substitutional Y_Hf in a Mo(110)/m-HfO2(010)/Mo(110) stack with 5.6 excess O atoms per nm², within the monoclinic HfO2 layer, d = 10.5 Å from the electrode's outermost plane, interface 2, 7 O neighbours, 9.4×10¹³ cm^-2
functional: r2SCAN meta-GGA
remark: one site in one model
formal charge state of the defect at the electrode's EF: -1 e
number of electrons donated to the metal gate by the defect, Bader partitioning: -0.38
charge state of the Y atom by Bader charge partitioning: 2.24 e
shortest bond distance from the Y atom, to a neighboring O: 2.160 Å

the reaction CH3CH2I* → C2H5* + I* on Ir(111) precovered with 3.1 acac per nm², 1.61 nm² cell, acac: acetylacetonate
functional: r2SCAN+rVV10//rev-vdW-DF2
remark: the same calculation in rev-vdW-DF2 missed its lab check on clean surfaces' barriers; the layer has a lower arrangement that the search missed; the layer rearranges into a higher form than its reference, and a lower one may exist; the search may have missed a lower arrangement of the layer; it binds differently on the clean surface; the clean surface's cell may differ in width; further bonds break past the saddle
change in apparent activation energy relative to the clean surface, both measured from the gas phase: 1.39 eV

2H polytype of MoS2 (P63/mmc) with oxygen replacing 6.25% of the sulfur (2.3×10²¹ dopant atoms per cm³), bulk layered material, ordered neutral dopants, lattice constants fixed at pristine r2SCAN+rVV10 values, SOC neglected
functional: HSE06 on r2SCAN+rVV10 geometries
remark: not checked against measurements
host-band free-carrier count per dopant: 0.00
calculated undoped band-gap energy Eg0: 1.489 eV

cubic CaF2 (calcium difluoride) [Fm-3m], Y_{Ca}–O_{F} center, energetically preferred configuration in each charge state
functional: DD-r2SCAN
remark: not checked against measurements
isotropic elastic dipole in charge state 0 (positive for lattice expansion): 0.3 eV

tetragonal TiAlN2 [I41/amd], Ar at a vacancy trap on the Ti sublattice
functional: PBEsol on rescaled r2SCAN geometries
remark: not checked against measurements; the small cell strains the interstitial, raising its energy; the lone vacancy reconstructs, with one Al atom moved from its own site to a site of Ti
base-10 logarithm of the number of vacancies per host atom needed to bind half of the argon atoms at 100 °C: -68.0
base-10 logarithm of the number of vacancies per host atom needed to bind half of the argon atoms at 400 °C: -37.7
base-10 logarithm of the number of vacancies per host atom needed to bind half of the argon atoms at 800 °C: -23.6

reconstructed bare monoclinic HfO2(001) with O then replaced by 2 Br at 2.8 per nm², recoil ejection of Br from the surface, individual trajectory of bromine recoiling perpendicularly outward from the very top of the slab, initial kinetic energy 5.589 eV, 1 Br–Hf bond to the surface, 0 K, 1.06 nm² cell
functional: r2SCAN molecular dynamics
remark: the fragment may still share charge with the slab where its flight was stopped
strongest attractive force pulling the bromine atom back towards the surface: 2.33 eV/Å
height of the Br atom above its initial position when the force peaks: 0.55 Å
trajectory angle to the surface normal upon detachment of the bromine: 6 deg
surface-parallel component of the Br kinetic energy at escape: 0.01 eV
lattice kinetic energy as the departing Br atom clears the slab: 0.13 eV
largest slab-atom displacement at the moment the ejected Br comes clear: 0.24 Å

amorphous In-Zn oxide (In:Zn = 5:1), O atom (neighbours Zn at 1.97 Å (which has 4 O), In at 2.12 Å (6 O), In at 2.21 Å (6 O), In at 2.29 Å (3 O); 3.16 Å from the defect) at an O vacancy (charge 0; the missing O was bonded to 3 In; nearest metals In at 1.6 Å, In at 1.9 Å, In at 2.1 Å, In at 3.6 Å and In at 3.6 Å), 1 eV broadening, energy scale calibrated to ZnO's measured peak
functional: r2SCAN with a full core hole
remark: not checked against measurements; a learned potential made the glass
σ_abs at the only O K-edge peak: 1.21 Mb

oxygen vacancy with 2 incorporated hydrogen atoms near the interface of amorphous La2O3 on amorphous SiO2, z = 0.5 Å into amorphous La2O3, with z = 0 at interface 1
functional: HSE06 hybrid DFT
remark: one site in one model; a nearby site is lower; a lower state of another sort isn't counted; includes a wider rearrangement of the stack; a lower structure may be missing; the passivant doesn't stay bonded at the defect; binding against interstitial H probably comes from the glass's unlike sites, not an attraction; an unsure charge correction; not checked against measurements
interstitial-H binding energy (positive if bound) relative to 2 separate H_i 3.5 Å into amorphous SiO2, Fermi energy at the a-La2O3 gap center: 0.92 eV

Q³ α-cristobalite SiO2(101) surface (4.9 SiOH nm⁻²), band of the O-H stretch of weakly hydrogen-bonded OH bonded to Si (mixed with the O-H stretch of hydrogen-bonded OH bonded to Hf; one mode per cell) at the reacting site after the step O-HfBr3* + H2O → O-HfBr2(OH)* + HBr (earlier: HfBr4 binds at O-H and loses Br as HBr), A_cell = 1.6 nm²
functional: DFT (PBEsol)
remark: not checked against measurements; the product may have lower forms
infrared band strength per cell for out-of-plane polarisation: 48 km/mol

non-crystalline Ga-Zn oxide of metal composition Ga:Zn = 1:5, Zn atom (bonded to 4 O at 1.90 to 2.06 Å), defect-free, melt-quenched sample 7
functional: r2SCAN meta-GGA
remark: such values missed their lab check; a learned potential made the glass
⁶⁷Zn C_Q: -12.2 MHz
ηQ: 0.70

clean anatase (101) face of TiO2, reaction ZrCl4 → ZrCl3* + Cl* (dissociative adsorption), lateral cell size 1.16 nm²
functional: transition-state theory on rev-vdW-DF2//r2SCAN+rVV10
remark: r2SCAN+rVV10 missed its lab check on barriers; a higher saddle may lie on the way
log10 of the rate constant (s⁻¹) for reaction from the adsorbed state at 100 °C: 2.4
log10 of the rate constant (s⁻¹) for reaction from the adsorbed state at 200 °C: 4.9
log10 of the rate constant (s⁻¹) for reaction from the adsorbed state at 300 °C: 6.4
log10 of the rate constant (s⁻¹) for reaction from the adsorbed state at 400 °C: 7.6

α-Al2O3 [R-3c], C on Al's site next to La on Al's site, charge -1
functional: r2SCAN meta-GGA
Bader charge of one O atom 1.1 Å from the defect center: -1.45 e
average Bader charge of 2 O atoms 2.3 Å from the defect center: -1.62 e
Bader charge of one O atom 2.6 Å from the defect center: -1.62 e
Bader charge of one Al atom 2.6 Å from the defect center: 2.50 e
Bader charge of one O atom 2.7 Å from the defect center: -1.49 e
average Bader charge of 2 O atoms 2.8 Å from the defect center: -1.58 e

unmodified copper (100), ordered monolayer of the amine C6H7N (R-NH2 → RNH2*, R = phenyl)
functional: BEEF-vdW on rev-vdW-DF2 geometries
remark: not checked against measurements; a small difference, which magnifies errors; at one density or more, not every molecule is bonded to the surface
differential reaction energy per molecule from 3.94 to 4.51 molecules/nm² (negative = favorable): -0.1 eV
differential reaction energy per molecule from 4.51 to 5.26 molecules/nm² (negative = favorable): -0.7 eV

an extra N atom in amorphous Ru50Ta50, mean over cells, without zero-point energy
functional: PBEsol on rescaled r2SCAN geometries
remark: not checked against measurements; a most stable site has a host atom moved to another place, and a lower one may have been missed; for H in metallic glasses such barriers are mostly above the measured ones; a learned potential made the glass
energy barrier to diffusion E_diff: 1.73 eV

amorphous In-Ga-Zn oxide (In:Ga:Zn = 1:2:1), O atom (bonded to 1 In, 1 Ga and 2 Zn; 2.98 Å from the defect) at an O vacancy holding one H (charge +1; as H on metal; the missing O was bonded to 1 In, 1 Ga and 1 Zn; nearest metals Zn at 2.0 Å, Ga at 2.0 Å, In at 2.9 Å, Ga at 3.1 Å and Ga at 3.2 Å)
functional: LAK on r2SCAN geometries
remark: such values missed their lab check; a learned potential made the glass
oxygen-17 quadrupolar coupling C_Q: 2.81 MHz

an O vacancy in amorphous In-W-Zn oxide (In:W:Zn = 3:1:2)
functional: HISS
remark: a learned potential made the glass; not checked against measurements
standard deviation over sites of the lowest single-hop vacancy migration barrier, charge +2: 0.33 eV

cubic ZrN (zirconium mononitride) [Fm-3m], vacancy-assisted Sb migration, substituting for Zr, as a complex with a vacant Zr site
functional: RPBE on r2SCAN geometries
remark: not checked against measurements
solute–vacancy binding enthalpy at 0 K (positive when the pair is bound): 0.28 eV

a free-standing (100) film of 8 cation layers cut from tetragonal (P42/nmc) Hf0.5Zr0.5O2, indexed on a 3.6 × 3.6 × 5.2 Å cell, Hf and Zr in alternate planes, with 1 × (O added as a peroxide) on each face per 37 Å² cell
functional: r2SCAN+rVV10
remark: not checked against measurements; it may have no barrier to the lower form; only metastable
average cation Bader charge in cation layer 1 (counted from the surface with the higher vacuum level): 2.60 e
average cation Bader charge in cation layer 2 (counted from the surface with the higher vacuum level): 2.65 e
average cation Bader charge in cation layer 3 (counted from the surface with the higher vacuum level): 2.68 e
average cation Bader charge in cation layer 4 (counted from the surface with the higher vacuum level): 2.69 e
average cation Bader charge in cation layer 5 (counted from the surface with the higher vacuum level): 2.68 e
average cation Bader charge in cation layer 6 (counted from the surface with the higher vacuum level): 2.68 e

Co(0001) (clean surface), C atom (bonded to 3 H and N; one of 6 alike) of intact adsorbed SiH(NMe2)3, at a coverage of 1.19/nm²
functional: r2SCAN ΔSCF on r2SCAN+rVV10 geometries
remark: not checked against measurements; at best metastable, as a reacted form is lower
initial-state part of the C 1s shift (relative to C bonded to 3 H and N in gaseous SiH(NMe2)3, after adding the adsorbate-free surface's work function): 1.51 eV

hydroxylated rutile-SnO2(110) carrying 4.7 terminal OH nm⁻² and 4.7 bridging OH nm⁻², reaction OH* + tBuOH → OtBu* + H2O (surface group's replacement), lateral cell area of 1.29 nm²
functional: RPBE//r2SCAN+rVV10
remark: not checked against measurements; sensitive to the slab's thickness
reaction energy from separated reactants to separated products: 0.79 eV

unmodified ruthenium (0001), ordered monolayer of the carboxylic acid C12H25NO2 (R-COOH → RCOO* + ½ H2, R = 11-aminoundecyl)
functional: rev-vdW-DF2
remark: not checked against measurements; a small difference, which magnifies errors
differential reaction energy per molecule from 3.97 to 4.54 molecules/nm² (negative = favorable): -2.2 eV
differential reaction energy per molecule from 4.54 to 5.29 molecules/nm² (negative = favorable): -2.0 eV

amorphous In2O3, O atom (bonded to 4 In; 2.79 Å from the defect) at an O vacancy (charge 0; the missing O was bonded to 4 In; nearest metals In at 1.7 Å, In at 2.0 Å, In at 2.3 Å, In at 2.7 Å and In at 3.4 Å)
functional: r2SCAN meta-GGA
remark: not checked against measurements; a learned potential made the glass; with the core hole its sign may differ
initial-state chemical shift of the O 1s binding energy from its mean in the defect-free film: 0.60 eV
initial-state oxygen 1s core-electron binding energy minus that of the same atom without the defect: 0.06 eV

Co(CO)4 adsorbed on (110)-oriented, Al/Co-terminated CoAl after prior adsorption of 4.4 CH3 per nm², lateral cell area: 0.91 nm²
functional: RPBE//rev-vdW-DF2
remark: the same calculation in rev-vdW-DF2 missed its lab check on clean surfaces; the layer rearranges into a higher form than its reference, and a lower one may exist; a pose with a barely broken bond is lower; an adsorbed state may be short-lived; it may split as it lands
adsorption energy E_ads (negative = bound): -1.50 eV
ΔΔE_ads vs. clean surface (positive = weaker binding): 0.91 eV

an extra Fe atom in hydrogenated amorphous silicon carbonitride (SiCN:H) with 39% H, Fermi level at mid-gap
functional: DD-PBE0 on r2SCAN geometries
remark: not checked against measurements; the glass is a bond-switching model
thermodynamically stable charge state: 0.00 e